When brookite TiO2 (Pbca) (+5.4% shear strain between [001] and [100]) is calculated with DFT (PBEsol), the effective mass of electrons is 1.46 mₑ. Measurements on unstrained TiO2 (anatase, I41/amd) find an electron mass of 1 m_e (smallest effective mass, slightly oxygen-deficient). When ordered Ga0.5Al0.5Sb (Pmm2) is calculated with DFT-LDA, the effective mass of electrons is 0.04 mₑ. We ran rVV10 on C40H24S2 (P-1) (at 3 GPa) and found that its effective mass of electrons is 0.48 mₑ. When ordered Mg0.5Zn0.5Ga2O4 (Amm2) is calculated with mBJ, the effective mass of electrons is 0.33 mₑ. We ran r²SCAN+D3(BJ) on C7H8S (P2_1) and found that its effective mass of electrons is 1.42 mₑ. When KLaHf2O6 (Amm2) is calculated with r2SCAN meta-GGA, the effective mass of electrons is 0.66 mₑ. When C18H10Cl2O2S2 (P-1) (ε_[100] = -2.4%, uniaxial) is calculated with r²SCAN+D3(BJ) (remark: doubtful), the effective mass of electrons is 6.92 mₑ. We ran rVV10 on C4H4GaI3N2 (P-1) (remark: doubtful) and found that its effective mass of electrons is 5.13 mₑ. We ran HSE06 hybrid DFT on CdSnZn2Te4 (I-4) and found that its effective mass of electrons is 0.22 mₑ. When ordered PbSn0.5Si0.5P2 (I-4) is calculated with rVV10+U (remark: doubtful: the gap is so narrow that the bands may be inverted), the effective mass of electrons is 0.35 mₑ. When C16F8I2 (P2_1/c) (at 4 GPa) is calculated with rVV10, the effective mass of electrons is 2.39 mₑ. We ran HSE06+D3(BJ) on C7H5Br2NO2 (P-1) (ε_[001] = -1.5%, uniaxial) (remark: doubtful) and found that its effective mass of electrons is 4.83 mₑ. When Rb2SiAsP (Ima2) is calculated with r2SCAN meta-GGA, the effective mass of electrons is 0.67 mₑ. We ran r2SCAN meta-GGA on Al3Sc2In2N7 (I4/mmm) and found that its effective mass of electrons is 0.35 mₑ. When wolframite-type GaTaO4 is calculated with SG4, the effective mass of electrons is 0.90 mₑ. We ran GLLB-SC on okayamalite (Ca2B2SiO7) (ε_[100] = -1%, uniaxial) and found that its effective mass of electrons is 0.57 mₑ. We ran rVV10 on C2Cl2FNS (P2_12_12_1) (ε_biax = +3.6% in the (001) plane, all other strains zero) and found that its effective mass of electrons is 2.80 mₑ. We ran TASK on BeNa2F4 (I-42m) and found that its effective mass of electrons is 0.66 mₑ. When SiC (P3m1) (biaxially strained by +1% in the (11-20) plane) is calculated with GFN1-xTB (tight binding) (remark: doubtful), the effective mass of electrons is 0.61 mₑ. Experimentally, unstrained SiC (alpha, wurtzite, P63mc) has an electron mass of 0.6 m_e (300 K). When Cd5BeS3Se3 (P3m1) is calculated with PBEsol+D3(BJ), the effective mass of electrons is 0.10 mₑ. We ran PBEsol+D3(BJ) on As2S3 (P21/m) (on the lattice of Sb2S3) (remark: doubtful) and found that its effective mass of electrons is 0.17 mₑ. When RuC4O4 (Ibam) is calculated with r²SCAN+rVV10 (remark: doubtful), the effective mass of electrons is 2.05 mₑ. When CuNCO (P21/m) (+0.75% biaxial strain in the (001) plane) is calculated with rev-vdW-DF2 (remark: doubtful: it relaxed to a cell whose proportions differ from the given one's by over 8%), the effective mass of electrons is 1.92 mₑ. We ran MGGAC on O1-NiO2 (P-3m1) and found that its effective mass of electrons is 0.92 mₑ.